Simulation summary

According to r²SCAN, neutral V_Ta in Ti2TaNbC4 (space group R-3m) (32-atom supercell) has a mean outward displacement of first-shell atoms from the defect site of 0.064 Å and a largest displacement magnitude among host-lattice atoms of 0.075 Å.

At the r2SCAN+rVV10 level, neutral Sn_Cl in SnClI (space group Pnma) (24-atom supercell) shows a mean outward displacement of first-shell atoms from the defect site of 0.136 Å and a largest displacement magnitude among host-lattice atoms of 0.494 Å.